DFT results

At the r²SCAN with HSE06 band edges level, Va_Mo in double perovskite CaMoO₆Sr₂ (optimal growth conditions for forming the defect) shows a defect formation energy E^f for a mid-gap Fermi level of 6.91 eV. According to DD-RSH-CAM, Va_C in Al₄CO₄ in #36 (remark: further charges may be stable) has a (1-/2-) double acceptor level above the valence band of 6.27 eV and a (1-/2-) double acceptor level below the conduction band of 0.45 eV. At the HSE06 level, a (210) slab of cubic perovskite AgF₃Zn (outermost layer AgF, subsurface ZnF₂, from the bulk band edges) shows an E_vac − E_VBM of 8.37 eV. According to HSE06, a (110) slab of CsSbSe₂ in #14 (outermost layer CsSe, subsurface SbSe, from the bulk band edges) has a CBM depth below vacuum of 2.62 eV. At the r²SCAN level, the (101) surface of V4Zn5 in I4/mmm (ending in half a plane of V2Zn over VZn2) shows a half the trace of the surface stress tensor (tensile positive) of 1.4 N/m. At the r²SCAN+rVV10 level, a (101̄1) slab of Bi₃Sr₅ in #193 (outermost layer a half layer of Sr, subsurface Bi) shows a half the trace of the surface stress tensor (tensile positive) of 0.1 N/m. According to r²SCAN, a (101̄1) slab of WC-type NNb in #187 (outermost layer N, subsurface Nb and, on the other side, outermost layer Nb, subsurface N) has a surface energy γ̄ (mean of top and bottom surfaces) of 3.04 J m⁻² and a directionally averaged mean tensile surface stress f of 4.4 N/m. According to r²SCAN+rVV10 with HSE06 band edges, Eu_Cd in CdMgSe₂ in #115 (optimal growth conditions for forming the defect) has a defect formation energy E^f for a mid-gap Fermi level of 1.17 eV. At the r²SCAN with HSE06 band edges level, Ga vacancy in GaVO4 in Cmcm (remark: further charges may be stable) shows a number of unpaired electrons in the +2 charge state of 1, a number of unpaired electrons in the +1 charge state of 0.00, a number of unpaired electrons in the 0 charge state of 1, a number of unpaired electrons in the -1 charge state of 0.00, a number of unpaired electrons in the -2 charge state of 1 and a number of unpaired electrons in the -3 charge state of 0.00. At the r²SCAN level, Arᵢ diffusion in AsGa (neutral) shows a migration energy for three-dimensional diffusion of 1.03 eV. According to r²SCAN+rVV10, Ge₄S₆Si in #9 has an exfoliation energy without layer relaxation of 19.2 meV/Å^2, a layer-to-layer distance in the crystal of 6.43 Å and a d_min (interlayer, atom to atom) of 3.14 Å. According to r²SCAN with HSE06 band edges, Hᵢ in tetragonal BaO₄W (optimal growth conditions for forming the defect) has a defect formation energy E^f for a mid-gap Fermi level of 1.23 eV. According to HSE06, the Ti_Si-Cᵢ associate in 4H-CSi has an E_b (isolated defects minus complex) for Ti_Si⁰ + Cᵢ²⁺ → (Ti_Si-Cᵢ)²⁺ of 0.92 eV, an E_b (isolated defects minus complex) for Ti_Si⁰ + Cᵢ⁰ → (Ti_Si-Cᵢ)⁰ of 1.46 eV, an E_b (isolated defects minus complex) for Ti_Si⁰ + Cᵢ¹⁻ → (Ti_Si-Cᵢ)¹⁻ of 1.74 eV and an E_b (isolated defects minus complex) for Ti_Si⁰ + Cᵢ²⁻ → (Ti_Si-Cᵢ)²⁻ of 1.86 eV. At the r²SCAN level, a (110) slab of CN₃Zr₄ in #221 (outermost layer a half layer of Zr₂N₂, subsurface Zr₂CN) shows a change in distance of the outermost Zr atoms from the slab midplane on relaxation of -0.21 Å and a change in distance of the outermost N atoms from the slab midplane on relaxation of -0.14 Å. At the r²SCAN+rVV10 level, a (0001) slab of AgBaBi in #194 (outermost layer a half layer of Ba, subsurface AgBi) shows a half the trace of the surface stress tensor (tensile positive) of 0.0 N/m. At the r²SCAN with HSE06 band edges level, Oᵢ in CrVO4-type InO₄P in #63 (optimal growth conditions for forming the defect) (remark: further charges may be stable) shows a defect formation energy E^f for a mid-gap Fermi level of 3.56 eV.